Calculated properties

DFT (r2SCAN) run on K3CsFr2Cl6 in C2/m, no. 12 (remark: doubtful) finished: hole effective mass (harmonic mean over directions) = 1.752 m_0
DFT (LDA) run on AuAg2RbS2 in C2/m, no. 12 finished: hole effective mass (harmonic mean over directions) = 0.514 m_0
BEEF-vdW run on Cd6SeS3Te2 in C2, no. 5 finished: hole effective mass (harmonic mean over directions) = 0.186 m_0, mixing energy relative to Cd3Se2Te and Cd3S2Te in the I-4m2 structure = 1.371 meV atom⁻¹
rMGGAC run on BaO4Br2 in Ccce, no. 68 finished: hole effective mass (harmonic mean over directions) = 2.069 m_0
mBEEF run on Sn2TiSSe5 in P3m1, no. 156 finished: hole effective mass (harmonic mean over directions) = 0.212 m_0
DFT (r2SCAN) run on SnRaCl5F in Cm, no. 8 (remark: doubtful) finished: hole effective mass (harmonic mean over directions) = 1.898 m_0
DFT (r2SCAN) run on PbMg2ZnSe4 in Pm finished: hole effective mass (harmonic mean over directions) = 0.720 m_0
DFT (LDA) run on BiLaK2S4 in P2/m, no. 10 (remark: doubtful) finished: hole effective mass (harmonic mean over directions) = 0.721 m_0
DFT-PBEsol run on AlHg2AgS4 in I-42m, no. 121 (remark: doubtful: two programs disagree under PBEsol) finished: hole effective mass (harmonic mean over directions) = 1.409 m_0
mBJ run on ZnBeS2 in I-42d, no. 122 finished: hole effective mass (harmonic mean over directions) = 0.583 m_0
DFT (r2SCAN) run on AgAuCuSbS4 in P222 (remark: doubtful) finished: hole effective mass (harmonic mean over directions) = 0.817 m_0
r2SCAN+rVV10+SOC run on W4Se5Te3 in P3m1 finished: hole effective mass (harmonic mean over directions) = 0.656 m_0
r2SCAN+D3(BJ) run on BiMg2SbO6 in R-3, no. 148 (remark: doubtful) finished: hole effective mass (harmonic mean over directions) = 1.178 m_0
DFT-PBEsol run on CaRb2Br2I2 in I4/mmm, no. 139 (remark: doubtful) finished: hole effective mass (harmonic mean over directions) = 1.566 m_0
mTASK run on LiInS2 in R3m finished: hole effective mass (harmonic mean over directions) = 1.104 m_0
DFT-PBEsol run on BiCa2Ba2Te2Br in I4/mmm, no. 139 finished: hole effective mass (harmonic mean over directions) = 0.254 m_0, G_VRH = 17.63 GPa, VRH Young's modulus = 44.09 GPa, c11 = 78.89 GPa, c12 = 9.80 GPa, c13 = 8.29 GPa